Crystal  Symmetry  measured  Method  Computed band gap [eV]
beryllium metaphosphate (BeP$_{2}$O$_{6}$)  C2, monoclinic  -  DFT (r2SCAN)  6.90
thallium monosulfide (TlS)  P$\bar{6}$2m, hexagonal  TlS (I4/mcm): band gap = 0.9 eV  hybrid DFT (HSE06)  1.72
orthorhombic Be2AlCl3F4  #69  -  hybrid DFT (HSE06)  7.18
Ba$_{2}$BeSe$_{2}$F$_{2}$  Ibam, orthorhombic  -  r2SCAN+rVV10  3.40